[r2SCAN] Y2Ni2Ga (Immm) (remark: without LO-TO splitting): highest optical phonon frequency at Γ = 205 1/cm
[r2SCAN] AgZn2AlSe4 (I-42m): conduction-band Fröhlich electron–phonon coupling constant = 0.394, electron polaron binding energy Ep = 12 meV, polaron effective mass m*p (electron) = 0.15 m0, αh = 0.852, polaron binding energy for holes = 26 meV, average longitudinal optical (LO) phonon energy = 31 meV
[r2SCAN + SOC] orthorhombic La₂CuSbS₅ (Ima2, no. 46): intrinsic a-axis conductivity per unit relaxation time (σa/τ) at T = 900 K = 0.00053 ×10¹⁸ per Ω m s, ratio of b-axis electrical conductivity to relaxation time at 900 K without doping = 0.00022 ×10¹⁸ per Ω m s, σc/τ (undoped, 900 K) = 7.6e-05 ×10¹⁸ per Ω m s
[r2SCAN] ZrPtGa (P-62c): ħω_max = 30 meV
[r2SCAN+rVV10] rhombohedral ZnSnSbAs (R3m, no. 160), absolute temperature 300 K: lattice contribution to the thermal conductivity along a within one grain of size 100 nm = 6.3 W/(m·K), lattice thermal conductivity κL of an individual 100 nm crystallite along the b axis = 6.3 W/(m·K), κL ∥ c (within one 100 nm grain) = 3.0 W/(m·K)
[r2SCAN] orthorhombic NiSi (Pmmn, no. 59), absolute temperature 600 K (remark: metallic, and in good metals electrons carry most of the heat; by r2SCAN, their part is 76 W/(m K) at 300 K; the lattice part leaves out scattering by electrons, so may be too high): lattice contribution to the thermal conductivity along a within one grain of size 100 nm = 4.5 W/(m·K), lattice thermal conductivity κL of an individual 100 nm crystallite along the b axis = 5.2 W/(m·K), κL ∥ c (within one 100 nm grain) = 6.4 W/(m·K)
[r2SCAN] triclinic Sr₄Ru₄O₁₁ (P1, no. 1), absolute temperature 300 K: third-order anharmonic force in classically sampled thermal configurations as a percent of the harmonic force = 19, percent 4-phonon contribution to τ⁻¹ of heat-carrying phonons = 14, Wigner coherence term as a percentage of total κL = 35
[r2SCAN] hexagonal In₂BP₃O₁₂ (P6₃/m, no. 176): specific isochoric heat capacity cv at T = 298 K = 0.532 J/g·K
[r2SCAN] orthorhombic Cu₃TaSe₂S₂ (Cmm2, no. 35): highest linear electro-optical (Pockels) coefficient = 0.88 pm/V, maximum electro-optic figure of merit n³r = 13.8 pm/V, maximum electro-optic figure of merit n³r/ε (ε along the field) = 2.12 pm/V
[r2SCAN] monoclinic Bi₂TeO₆ (P2₁/c, no. 14), absolute temperature 600 K: 50% thermal conductivity accumulation frequency at 100 nm grain size = 40 1/cm, 90% thermal conductivity accumulation frequency at 100 nm grain size = 261 1/cm
[r2SCAN+U] CdVO3 (Pnma), at 300 K: median group velocity of heat-carrying phonons along the direction of highest thermal conductivity = 1.9 km s⁻¹, τ_median of heat carriers along the axis of largest κ = 5.0 ps
[r2SCAN + SOC] Ba2CaO3 (P-3m1), electrons: peak τ-scaled power factor σS²/τ at 300 K = 11 ×10¹⁰ W/(m K² s), peak τ-scaled power factor σS²/τ at 600 K = 30 ×10¹⁰ W/(m K² s), peak τ-scaled power factor σS²/τ at 900 K = 52 ×10¹⁰ W/(m K² s)
[r2SCAN] triclinic Ge₅Si₁₁ (P1, no. 1) (remark: signs depend on the cell's orientation): piezoelectric constant e11 = 0.00 C/m², piezoelectric constant e12 = 0.00 C/m², piezoelectric constant e13 = 0.00 C/m², piezoelectric constant e14 = 0.00 C/m², piezoelectric constant e15 = 0.00 C/m², piezoelectric constant e16 = 0.00 C/m²
[HSE06 + SOC] CuGaS2 (Pmn21): intrinsic thermopower at 600 K = -308 μV/K, intrinsic thermopower at 900 K = -199 μV/K
[r2SCAN] tetragonal Si₂BAs (I4̄2d, no. 122): vibrational free energy F_vib at T = 50 K = 71 meV atom⁻¹, vibrational free energy F_vib at T = 100 K = 70 meV atom⁻¹, vibrational free energy F_vib at T = 200 K = 63 meV atom⁻¹, vibrational free energy F_vib at T = 298 K = 49 meV atom⁻¹, vibrational free energy F_vib at T = 600 K = -30 meV atom⁻¹, vibrational free energy F_vib at T = 1000 K = -190 meV atom⁻¹
[PBEsol + SOC] tetragonal ScAu₄ (I4/m, no. 87): temperature coefficient of resistance (TCR) at 300 K = 0.35 % per K, ρ(77 K) = 2.1 μΩ cm, ρ_wire (8 nm, 300 K, best of three axes) = 26 μΩ cm, current-weighted carrier mean free path ℓ (300 K) = 18 nm, Drude momentum relaxation time at 300 K = 23 fs, Wiedemann–Franz electronic thermal conductivity at 300 K = 68 W/(m·K)